Calculated properties

According to r2SCAN meta-GGA, Ca$_{2}$InSbN (space group P4/mmm, No. 123) has a states at the Fermi level of 0.15 per eV per atom. According to r2SCAN meta-GGA, LaSc3Al8 (space group R3m) has a states at the Fermi level of 0.58 per eV per atom. According to r2SCAN+rVV10, Cs$_{2}$KAg$_{2}$Br$_{7}$ (space group I4/mmm, No. 139) has a states at the Fermi level of 0.18 per eV per atom. At the r2SCAN meta-GGA level, CaCu$_{8}$As$_{4}$ (space group I4/m, No. 87) shows a states at the Fermi level of 0.30 per eV per atom. According to r2SCAN meta-GGA, Rh6IrPd (space group P4/mmm) has a states at the Fermi level of 1.12 per eV per atom. At the r2SCAN meta-GGA level, PdGaO2 (space group R-3m) shows a states at the Fermi level of 0.11 per eV per atom. According to r2SCAN meta-GGA, Fe$_{2}$CoPt$_{2}$ (space group C2/m, No. 12) has a states at the Fermi level of 0.55 per eV per atom. According to r2SCAN meta-GGA, TbCr$_{2}$Si$_{2}$ (space group I4/mmm, No. 139) has a states at the Fermi level of 0.42 per eV per atom.